Calculated properties

HSE06 + one-dimensional multiphonon theory run on AlN, vanadium substitutional on Al, net magnetization 1 μB (q = +1), 2 μB (q = 0) (remark: other routes probably dominate; depends on where the coupling is taken; such values missed their lab check badly, and real capture can be far faster) finished: direct multiphonon hole capture cross-section at room temperature, charge state 0 = 7.8e-22 cm², direct multiphonon hole capture cross-section at 150 K, charge state 0 = 7.7e-22 cm², direct multiphonon hole capture cross-section at 450 K, charge state 0 = 1.3e-21 cm², C_p (300 K, direct multiphonon capture, defect charge q = 0 before capture) = 7.2e-15 cm³/s, thermal activation energy of σ_p near 300 K, hole capture by the defect in charge state 0 = 0.02 eV
r²SCAN+rVV10 run on vitreous WO3, reaction W-O + NH3 → W-NH2 + H-O of one molecule with one W-O bond, at one 1.69 Å bond picked as typical, with the attacked W bonded to 6 O, and the leaving O to 1 W, with the molecule beside it, before it reacts (remark: a learned potential made the glass; other bonds change too; its cells are open ones, with large voids) finished: W–O distance for the scissile bond (attacked to departing atom) = 1.70 Å, separation between the W under attack and the incoming molecule's N = 4.19 Å, r(N_mol···H_transferred) = 1.03 Å, distance d(O–H) between the leaving and transferred atoms = 2.49 Å
transition-state theory with Eckart tunneling on PW6B95-D3(BJ)//ωB97X-D3(BJ) run on Ti(CH3O)F3 + CH3OH → Ti(CH3O)2F2 + HF (gas-phase protonolysis) (remark: the same calculation in ωB97M-V missed its lab check on rates) finished: log₁₀ of the rate coefficient in cm³ molecule⁻¹ s⁻¹ at 100 °C in the high-pressure limit = -17.8, log₁₀ of the rate coefficient in cm³ molecule⁻¹ s⁻¹ at 200 °C in the high-pressure limit = -17.1, log₁₀ of the rate coefficient in cm³ molecule⁻¹ s⁻¹ at 300 °C in the high-pressure limit = -16.5, log₁₀ of the rate coefficient in cm³ molecule⁻¹ s⁻¹ at 400 °C in the high-pressure limit = -16.1
BEEF-vdW on rev-vdW-DF2 geometries run on clean wz-ZnO(10-10) surface, ordered monolayer of the phosphonic acid C11H23O3P (R-PO(OH)2 → RPO3H* + H*, R = undec-10-enyl, H* on a surface anion) (remark: not checked against measurements; a small difference, which magnifies errors; at one density or more, protons moved, so the layer isn't quite the equation's product) finished: incremental reaction energy per added molecule (2.39 → 2.98 nm⁻², negative if exothermic) = -3.9 eV